Computed values

With transition-state theory on rev-vdW-DF2//r²SCAN+rVV10, we obtain for the reaction O-SiH3* + MeNH2 → O-SiH2(NHMe)* + H2 (co-reactant's ligand exchange; following O-H* + SiH3(NiPr2) → O-SiH3* + HNiPr2; the grafted Si is bonded to one O of the surface) on α-cristobalite SiO2(101) with 4.9 single silanols per nm² (1.63 nm² cell) (remark: r2SCAN+rVV10 missed its lab check on barriers; a higher saddle may lie on the way) a log_10 k(300 °C) for barrier crossing by the adsorbed reactant (k in s⁻¹) of -0.1 and a log_10 k(400 °C) for barrier crossing by the adsorbed reactant (k in s⁻¹) of 1.4.